Simulation summary

Calculations on a cobalt interstitial in GaN (gallium mononitride) (μ_tot(q = +2) = 3 μB, μ_tot(q = +1) = 2 μB) with r2SCAN + one-dimensional multiphonon theory with HSE06 coupling (remark: other routes probably dominate; such values missed their lab check badly, and real capture can be far faster) yield a direct multiphonon electron capture cross-section at 300 K, charge state +2 of 3.6e-21 cm². With optB88-vdW//rev-vdW-DF2, we obtain for the reaction Mo((CH3)3CN)2(N(CH3)2)* → Mo((CH3)3CN)(N(CH3)2)* + (CH3)3CN* on Mo(111) (remark: the same calculation in rev-vdW-DF2 missed its lab check) an energy barrier for the surface reaction from the adsorbed initial state of 0.30 eV.